Calculated properties

| crystal | case | method | remark | transition level above valence band of amorphous ZrO2 (+1/0) [eV] | transition level below conduction band of amorphous ZrO2 (+1/0) [eV] | transition level above valence band of amorphous Al2O3 (+1/0) [eV] | transition level below conduction band of amorphous Al2O3 (+1/0) [eV] |
|---|---|---|---|---|---|---|---|
| an O vacancy near the interface of amorphous ZrO2 on amorphous Al2O3 | 5.2 Å into the amorphous Al2O3 from interface 2, at a site bonded to 3 Al | HSE06 | one site in one model; a metastable level; this method missed its lab check | 3.51 | 1.56 | 3.29 | 2.15 |